scalar-relativistic r²SCAN run on an isolated pair of neutral Y and W atoms, lowest electronic state found, spin-unrestricted finished: net number of unpaired electrons at 1.4 Å = 1, net number of unpaired electrons at 1.5 Å = 1, net number of unpaired electrons at 1.6 Å = 1, net number of unpaired electrons at 2 Å = 3
scalar-relativistic Hartree-Fock run on isolated system of one neutral sodium atom and one neutral strontium atom, lowest electronic state found, unrestricted calculation (remark: unlike r2SCAN's) finished: net number of unpaired electrons at 0.6 Å = 3, net number of unpaired electrons at 0.9 Å = 3
scalar-relativistic r²SCAN run on an isolated pair of neutral Na and Co atoms, lowest electronic state found, spin-unrestricted finished: net number of unpaired electrons at 0.5 Å = 0.00, net number of unpaired electrons at 0.6 Å = 0.00, net number of unpaired electrons at 0.7 Å = 0.00, net number of unpaired electrons at 0.8 Å = 0.00, net number of unpaired electrons at 0.9 Å = 0.00, net number of unpaired electrons at 1 Å = 0.00
scalar-relativistic ωB97M-V run on isolated system of one neutral hydrogen atom and one neutral lithium atom, lowest electronic state found, unrestricted calculation (remark: unlike r2SCAN's) finished: net number of unpaired electrons at 0.45 Å = 2
scalar-relativistic PBE0 run on isolated system of one neutral argon atom and one neutral germanium atom, lowest electronic state found, unrestricted calculation (remark: unlike r2SCAN's) finished: net number of unpaired electrons at 0.5 Å = 2
scalar-relativistic LDA run on isolated system of one neutral lithium atom and one neutral niobium atom, lowest electronic state found, unrestricted calculation (remark: unlike r2SCAN's) finished: net number of unpaired electrons at 1.3 Å = 0.00, net number of unpaired electrons at 1.4 Å = 0.00, net number of unpaired electrons at 1.5 Å = 0.00, net number of unpaired electrons at 2.2 Å = 4
scalar-relativistic r²SCAN run on an isolated pair of neutral Kr and Tc atoms, lowest electronic state found, spin-unrestricted finished: net number of unpaired electrons at 1.3 Å = 3, net number of unpaired electrons at 1.4 Å = 3, net number of unpaired electrons at 1.5 Å = 3, net number of unpaired electrons at 1.6 Å = 3, net number of unpaired electrons at 1.8 Å = 3, net number of unpaired electrons at 2 Å = 3
scalar-relativistic r²SCAN run on isolated system of one neutral tungsten atom and one neutral lead atom, lowest electronic state found, unrestricted calculation finished: net number of unpaired electrons at 0.45 Å = 2, net number of unpaired electrons at 0.5 Å = 0.00, net number of unpaired electrons at 0.6 Å = 0.00, net number of unpaired electrons at 0.7 Å = 0.00, net number of unpaired electrons at 0.8 Å = 0.00, net number of unpaired electrons at 0.9 Å = 0.00